Simulation summary

| Compound | System | Method | Remark | Minimum O-Zr distance between adsorbate O and surface Zr [Å] | Minimum C-O distance between adsorbate C and surface O [Å] | Maximum adsorption-induced C–O bond length change [Å] | Maximum adsorption-induced C–H bond length change [Å] |
|---|---|---|---|---|---|---|---|
| HCHO adsorbed on bare monoclinic ZrO2(-111) | coverage 0.75 per nm², intact | r2SCAN+rVV10 | a bond of the surface opens | 1.98 | 1.44 | 0.162 | -0.012 |